| formula | case | functional | remark | isotropic hyperfine parameter a for ¹⁷O [MHz] | axial component of the ¹⁷O hyperfine tensor, (A∥ − A_iso)/2 [MHz] | eQV_zz/h at the ¹⁷O nucleus [MHz] | spin density integrated over the atom's Voronoi cell [electrons] |
|---|---|---|---|---|---|---|---|
| α-quartz SiO2 | C_Si–C_O center, charge -1, spin 1/2, about C1 symmetry, nucleus: O with 1 C at 1.42 Å and 1 Si at 1.61 Å, 2.41 Å from the atom with the most spin | DD-PBE0 on HSE06 geometries | this charge is never the stable one | -25.6 | -2.67 | -10.1 | 0.017 |
| monoclinic HfO2 | Co_Hf, charge -1, spin 2, about C1 symmetry, nucleus: O with 1 Co at 1.93 Å and 2 Hf at 2.07 to 2.12 Å, 1.93 Å from the atom with the most spin | PBEsol on HSE06 geometries | - | -16.8 | 4.36 | -2.26 | 0.224 |